| compound | symmetry | case | functional | remark | result |
|---|---|---|---|---|---|
| monoclinic hafnium(IV) oxide | P2_1/c, monoclinic | Y–Cu defect pair (Y_Hf–Cu_i), charge +1, spin 1/2, about C1 symmetry, nucleus: Hf with 7 O at 2.05 to 2.23 Å and 1 Cu at 2.55 Å, 2.55 Å from the atom with the most spin | r2SCAN on HSE06 geometries | hardly checked against measurements for such a metal; the isotropic part lacks core polarization | ¹⁷⁷Hf Fermi contact hyperfine interaction -6.20 MHz; ¹⁷⁷Hf anisotropic hyperfine parameter b (A∥ = a + 2b) -0.31 MHz |
| monoclinic ZrO2 | P21/c | Se on O's site, charge -1, spin 1/2, on the O site with 3 Zr at a mean 2.09 Å, about C1 symmetry, nucleus: Zr with 7 O at 2.06 to 2.29 Å, 3.13 Å from the atom with the most spin | r2SCAN on HSE06 geometries | - | integrated spin magnetization in the atom's Voronoi volume 0.169 electrons |
| α-quartz silicon(IV) oxide | P3_221, trigonal | Ge–Mg defect pair (Ge_Si–Mg_Si), charge -1, spin 1/2, about C1 symmetry, nucleus: Ge with 4 O at 1.73 to 1.74 Å, part of the defect, 1.74 Å from the atom with the most spin | HSE06 | HSE06, which gave the structure, may spread the hole too far; the isotropic part lacks core polarization | principal HFCC A(⁷³Ge), smallest in magnitude 16.4 MHz; intermediate-magnitude principal value of the ⁷³Ge hyperfine tensor 17.3 MHz; principal ⁷³Ge HFCC of greatest magnitude 17.6 MHz |
| amorphous In-Zn mixed oxide with a molar In-to-Zn ratio of 1:2 | - | O atom (bonded to 3 In and 1 Zn at 2.04 to 2.29 Å), quenched, defect-free, sample ID 3 | r2SCAN | such values missed their lab check; a learned potential made the glass | NQCC C_Q for ¹⁷O 2.61 MHz; asymmetry parameter η of the electric field gradient tensor 0.74 |
| V2N | P-31m | interstitial Zn | PBEsol on r2SCAN geometries | not checked against measurements | solution energy of Zn relative to bulk Zn 5.31 eV |
| OH2_S defect in free-standing single-layer 2H-MoS2 | - | - | HSE06 | - | charge state with the lowest formation energy at midgap E_F 0.00 e; upper end of the range of stable charges 2 e; lowest thermodynamically stable charge state 0.00 e |
| Pca2₁ HfO2 with 12.5% Ce on the cation sites | - | biaxially strained (-2%) (001) film, single Hf28Ce4O64 SQS, coherent polarization reversal by exchange of the polar and nonpolar spacer layers | r2SCAN | not checked against measurements | switching barrier E_b 62.4 meV per formula unit; ΔE(reversed − initial), same dopant site occupancy 8.0 meV per formula unit; half of the polarisation reversal 2P_s along the c-axis 52.5 μC cm⁻² |
| boron nitride | F-43m, cubic | vacancy–H defect pair (V_N–H_i), charge +1, spin 1/2, about C3v symmetry, nucleus: B with 4 N at 1.56 Å, 3.12 Å from the atom with the most spin, mean of 3 alike | HSE06 | in a test radical the isotropic part was over 25% off the all-electron value | boron-11 hyperfine tensor eigenvalue closest to zero 4.72 MHz; intermediate-magnitude principal value of the ¹¹B hyperfine tensor 5.22 MHz; largest-magnitude principal value of the ¹¹B hyperfine tensor 7.04 MHz; core polarisation term of the ¹¹B isotropic HFCC -0.30 MHz |